We ran r2SCAN on tetragonal W7Mo (P-4m2) (-1% axial strain in the [110] direction) and found that its mean ε_trans is 0.335 %.